a collision-limit estimate on ωB97M(2)//PBE0-D3(BJ) predicts that the gas-phase reaction InCl(NH2)2 → InCl(NH2) + NH2 (remark: not checked against measurements) has a maximum possible log10 k∞ at 200 °C, k∞ in s⁻¹ of -14.7, a maximum possible log10 k∞ at 300 °C, k∞ in s⁻¹ of -8.9 and a maximum possible log10 k∞ at 400 °C, k∞ in s⁻¹ of -4.9. HSE06 on r2SCAN geometries predicts that a Zn atom (neighbours O at 1.91, 1.97, 2.00 and 2.07 Å; nearest metal Ga at 3.11 Å; 2.37 Å from the defect) at interstitial H (charge +1; as a hydroxyl; nearest metals Zn at 2.4 Å, Zn at 2.4 Å, In at 2.7 Å, In at 3.4 Å and Ga at 3.5 Å) in amorphous In-Ga-Zn oxide (In:Ga:Zn = 2:2:1) (remark: such values missed their lab check; a learned potential made the glass) has a ⁶⁷Zn C_Q of -16.8 MHz and an EFG tensor asymmetry of 0.60.